{"formula": "K2PuF6", "sg": "Immm", "xc": "r²SCAN", "calculated direct band gap [eV]": 1.51, "bandgap calculated with spin–orbit coupling (SOC) [eV]": 1.38}
{"formula": "cubic InNiPdSc", "sg": "F4̄3m, No. 216", "xc": "r²SCAN", "interband part of Im ε(ω) at a photon energy of 0.5 eV": 32, "interband part of Im ε(ω) at a photon energy of 0.75 eV": 27, "interband part of Im ε(ω) at a photon energy of 1 eV": 21, "interband part of Im ε(ω) at a photon energy of 1.25 eV": 28, "interband part of Im ε(ω) at a photon energy of 1.5 eV": 13, "interband part of Im ε(ω) at a photon energy of 2 eV": 10}